{"compound": "rhombohedral HfTi2Nb6Mo (11-23)", "space_group": "#166", "method": "r2SCAN", "surface energy [J/m²]": 2.20}
{"compound": "monoclinic NaCu2SiS2F3", "space_group": "#3", "method": "HSE06", "theoretical band gap [eV]": 2.06}
{"compound": "tetragonal ZrNb12N", "space_group": "#139", "system": "spin-orbit: if heavy", "method": "linear response in r2SCAN", "electron-phonon coupling λ": 1.27}
{"compound": "orthorhombic GaTi3Ge3TaO16", "space_group": "#65", "method": "r2SCAN", "magnetic moment [μB per atom]": 0.00}
{"compound": "tetragonal InSnS2", "space_group": "#123", "method": "r2SCAN+rVV10, from the optical spectrum", "plasma energy of the free electrons [eV]": 4.12}
{"compound": "rhombohedral Pb2HfTiO6 (11-23)", "space_group": "#160", "method": "r2SCAN", "surface energy [J/m²]": 1.02}
{"compound": "Ti4SnC3", "space_group": "P63/mmc", "system": "(10-10) surface", "method": "PBEsol", "surface energy [J/m²]": 2.13}
{"compound": "orthorhombic MnTaNbO6", "space_group": "#18", "method": "r2SCAN+U", "volume [Å³ per atom]": 11.8}